DFT results

compound  symmetry  case  theory  remark  result
indium(III) antimonide-I  -  -1% uniaxial strain along [110]  LAK  -  E_strain 0.741 meV per atom; tension-positive uniaxial stress -0.551 GPa
2H-tungsten disulphide  P63/mmc  +2.25% shear strain between [11-20] and [0001]  MACE-MPA-0+D3(BJ) (machine-learned potential)  -  E_strain 0.443 meV per atom; shearing stress (τ) 0.366 GPa
half-Heusler NbIrGe  -  +1.5% uniaxial strain along [111]  PET-OMat-S (machine-learned potential)  -  E_strain 2.839 meV per atom; tension-positive uniaxial stress 3.273 GPa
HgCd3O4  Pmmm  +3% uniaxial strain along [010]  PET-OMat-S (machine-learned potential)  -  E_strain 2.763 meV per atom; tension-positive uniaxial stress 2.073 GPa
B2 MnRh  -  +2.4% biaxial strain in the (110) plane, other dimensions held  CHGNet 0.3.0 (machine-learned potential)  -  E_strain 10.04 meV per atom; average in-plane stress (tensile positive) 4.252 GPa
tetrataenite (NiFe)  -  +3% uniaxial strain along [100]  TPSS  doubtful  E_strain 9.135 meV per atom
ordered Mg0.5Hg0.5S  R-3m  -0.5% biaxial strain in the (0001) plane  LDA  -  E_strain 0.364 meV per atom; average in-plane stress (tensile positive) -0.387 GPa
ordered Sn0.5Ge0.5O2  I-4m2  -0.8% biaxial strain in the (001) plane  MACE-MPA-0+D3(BJ) (machine-learned potential)  -  E_strain 1.153 meV per atom; average in-plane stress (tensile positive) -1.873 GPa
rhombohedral potassium niobium oxide  -  +4.5% uniaxial strain along [11-20]  PET-MAD-S 1.6 (machine-learned potential)  -  E_strain 7.944 meV per atom; tension-positive uniaxial stress 4.896 GPa
antifluorite dimagnesium silicide  -  -1% biaxial strain in the (111) plane  PBEsol  -  E_strain 1.794 meV per atom; average in-plane stress (tensile positive) -1.381 GPa
ordered AlP0.75As0.25  R3m  -1.5% biaxial strain in the (0001) plane, other dimensions held  PET-OMat-S (machine-learned potential)  -  E_strain 6.095 meV per atom; average in-plane stress (tensile positive) -3.116 GPa
cubic perovskite caesium calcium bromide  -  +1% uniaxial strain along [001], other dimensions held  CHGNet 0.3.0 (machine-learned potential)  -  E_strain 0.392 meV per atom; tension-positive uniaxial stress 0.313 GPa
CuAu-ordered copper indium disulfide  P-4m2  -1% biaxial strain in the (001) plane  r2SCAN  -  E_strain 1.070 meV per atom; average in-plane stress (tensile positive) -0.817 GPa
Ruddlesden-Popper Ba2SnO4  I4/mmm  -0.5% uniaxial strain along [001]  PET-OMAD-S (machine-learned potential)  -  E_strain 0.216 meV per atom; tension-positive uniaxial stress -0.823 GPa
Hg2SeTe  R3m  +4.5% biaxial strain in the (11-20) plane  HSE06  -  E_strain 30.40 meV per atom; average in-plane stress (tensile positive) 3.086 GPa
SrPdP  I41md  -1% uniaxial strain along [100]  MACE-MPA-0 (machine-learned potential)  -  E_strain 0.551 meV per atom; tension-positive uniaxial stress -0.795 GPa
InAl4SbAs4  Imm2  +1.5% biaxial strain in the (001) plane  r2SCAN  -  E_strain 3.542 meV per atom; average in-plane stress (tensile positive) 1.478 GPa
Sr5MgO6  C2/m  +3% biaxial strain in the (100) plane  r2SCAN  doubtful: two programs disagree under PBEsol  E_strain 16.60 meV per atom
GeGa2O4  Ama2  +1% biaxial strain in the (010) plane  PBEsol  -  E_strain 1.213 meV per atom; average in-plane stress (tensile positive) 1.329 GPa
monoclinic Cu2SiS3  Cc  +2.4% uniaxial strain along [001]  PBEsol  -  E_strain 3.186 meV per atom; tension-positive uniaxial stress 2.523 GPa
Fe2Si (diiron silicide)  P-3m1  -0.5% biaxial strain in the (0001) plane  HISS  doubtful  E_strain 0.630 meV per atom; average in-plane stress (tensile positive) -1.672 GPa
rock salt strontia  -  -1.2% biaxial strain in the (110) plane  rigid-ion Morse (force field)  -  E_strain 2.190 meV per atom; average in-plane stress (tensile positive) -1.746 GPa
beta-cristobalite-type germanium oxide  I-42d  +2.4% uniaxial strain along [001], other dimensions held  r²SCAN-L  -  E_strain 0.816 meV per atom; tension-positive uniaxial stress 1.432 GPa
Hf3Fe2Ni  P4/mmm  +3% uniaxial strain along [100]  BLYP  doubtful  E_strain 8.285 meV per atom